With PBE0-D3(BJ) on r2SCAN+rVV10 geometries, we obtain for one H2 molecule in HfO₂ with an amorphous structure (at the migration bottleneck of one glass model, inside a ring with 5 Hf and 5 O members, centred 0.88 Å from the nearest atom before gas insertion, tightest contact 1.74 Å from guest H to host O) (remark: not checked against measurements; a learned potential made the glass; bonds of the glass change; for the intact gas, which may also react with the glass) a permeation activation energy EP (maximum along the most favorable pathway through the glass, measured from the free gas) of 1.10 eV and a migration energy Em (deepest site to the peak of the lowest-barrier path across the glass) of 0.97 eV.

Calculations on the BH₂(AsH₃)⁺ + H dissociation pathway of isolated BH₃(AsH₃)⁺ with ωB97M-V//ωB97X-D3(BJ) (remark: not checked against measurements) yield a ΔE of dissociation at 0 K of 1.02 eV.

With r2SCAN+rVV10, we obtain for the reaction Cl* + H* → HCl(g) (recombinative desorption) at the two atoms of one dimer (Ge-Cl and Ge-H) on Si(001)-(2×1) with its surface layer replaced by Ge, otherwise H-covered (2.36 nm² supercell) (remark: this method missed its lab check on barriers; no saddle was found) an activation energy of 2.20 eV.

With PBEsol ΔSCF on r2SCAN+rVV10 geometries, we obtain for a C atom (bonded to 2 H, C and S) of intact adsorbed EtSH on bare W(110) (coverage 0.88 per nm²) (remark: its lab check passed, but had no case like this; at best metastable, as a reacted form is lower) an EB(C 1s) (EF = 0, calibrated to one experimental line) of 285.08 eV.

Calculations on the reaction SiH2Cl2(g) → SiH2Cl* + Cl* (dissociative adsorption; SiH2Cl goes to the Si rest atom and Cl to the Si adatom) at an adatom and the nearest rest atom (bare Si and bare Si) on clean Si(111)-2x2, adatom model (1.54 nm² supercell) with RPBE//r2SCAN+rVV10 (remark: r2SCAN+rVV10 missed its lab check on barriers) yield an activation energy from the adsorbed state of 0.46 eV, a transition state energy with respect to the isolated reactants of 0.64 eV, an Ea,rev of 2.03 eV and an energetic span δE, max(Ej − Ei) with state j after state i of 0.64 eV.

Calculations on Al–Y co-doped polar o-phase HfO₂ (Pca2_1) with Al on 6.25% and Y on 6.25% of cation sites, compensated by vacancies on 3.12% of O sites (no applied stress, one SQS realization with cell contents Hf₂₈Al₂Y₂O₆₂) with r2SCAN+rVV10 (remark: not checked against measurements; the polar phase is strongly distorted) yield a unit-cell dimension a of 5.195 Å, a b of 5.050 Å and a cell length c of 5.052 Å.

Calculations on W_i (intralayer) in free-standing monolayer 2H-WTe₂ with HSE06 (remark: such sites, shapes and spins missed their lab check) yield a μ_spin, net, at charge +1 of 1 μB, a μ_spin, net, at charge 0 of 0.0 μB, a μ_spin, net, at charge -1 of 1 μB and a μ_spin, net, at charge -2 of 2 μB.

With r2SCAN+rVV10 on rescaled PBEsol geometries, we obtain for the open ledge with line direction [11-2] on the (111)-oriented surface of elemental rhodium (Rh) (#225) (obtained from the unreconstructed stepped (465) surface with single-layer steps and 13.3 Å terraces) (remark: run without spin, though a magnetic state lies lower; such dipoles came out smaller than the few measured ones) a step dipole moment per repeat unit (positive when it reduces the work function) of 0.378 D.

Calculations on an F atom (in F3Si; bonded to Si; one of 2 alike) of reacted SiF4 (split into F3Si (on Al, F and O) and F (on Al)) on amorphous Al2O3 with 7.2 F per nm² (coverage 0.90 per nm²) with r2SCAN ΔSCF on r2SCAN+rVV10 geometries (remark: its lab check passed, but had no case like this; one small patch, and a learned potential made the glass; the surface is metastable, as it has a lower form; other products may be lower) yield a BE(F 1s) relative to E_vac of the surface prior to adsorption (single-line experimental calibration) of 693.49 eV.

Calculations on the 180° domain wall on the (10-10) plane in wurtzite AlP (zigzag-oriented inversion boundary, IDB* structure) with r2SCAN+rVV10 (remark: this method missed its lab check) yield an expansion normal to the domain wall of 6 pm.

Calculations on hydrogen interstitial close to the amorphous Al₂O₃/amorphous InGaZn₄O₇ interface (1.2 Å from interface 1 in a-InGaZn₄O₇, bonded to 1 O for q = +1 and to 1 In for q = -1, EF at the VBM of a-InGaZn₄O₇, relative to H₂ molecules) with r2SCAN (remark: one site in one model; not checked against measurements) yield a ΔEf, charge state 0 of 2.30 eV and a ΔEf, charge state -1 of 3.19 eV.

Calculations on an extra Mg atom in hydrogenated amorphous silicon carbide (SiC:H) with 42% H (charge state 0, ground-state site in each structural model, averaged over models) with r2SCAN (remark: not checked against measurements; the glass is a bond-switching model) yield a solution energy referenced to bulk Mg of 0.91 eV and a solution energy with a gas-phase Mg atom as reference of -0.80 eV.

With r2SCAN, we obtain for interstitial N in ZnInGaO4 (R3m) (remark: the spin is unsure; a lower state may be missing) an unpaired electron number in the q = +3 state of 0.0, an unpaired electron number in the q = +2 state of 1, an unpaired electron number in the q = +1 state of 2, an unpaired electron number in the q = 0 state of 1, an on-site magnetic moment of N in the +2 charge state, integrated over the PAW sphere of 0.51 μB and an on-site magnetic moment of N in the +1 charge state, integrated over the PAW sphere of 0.87 μB.

With ωB97M-V//ωB97X-D3(BJ), we obtain for the gas-phase dissociative ionization e⁻ + ZnEt(SH) → Zn(SH) + C2H5⁺ + 2 e⁻ (remark: not checked against measurements) a thermochemical threshold at 0 K of 10.87 eV.

With a collision-limit estimate on r2SCAN-D4//PBE0-D3(BJ), we obtain for the gas-phase reaction TaCl4(NC4H8) → TaCl4 + NC4H8 (NC4H8: pyrrolidino) (remark: not checked against measurements) an upper-bound log10 k(p→∞) at 200 °C, with k in s⁻¹ of -13.2, an upper-bound log10 k(p→∞) at 300 °C, with k in s⁻¹ of -7.4 and an upper-bound log10 k(p→∞) at 400 °C, with k in s⁻¹ of -3.4.

With RPBE//rev-vdW-DF2, we obtain for the reaction Co(iPr-dad)2* → Co(iPr-dad)* + iPr-dad* on Al/Co-terminated CoAl(110) (iPr-dad: 1,4-diisopropyl-1,4-diazabutadiene) (remark: DFT didn't follow the whole path) a transition-state energy referenced to the vapor-phase reactant of 1.27 eV.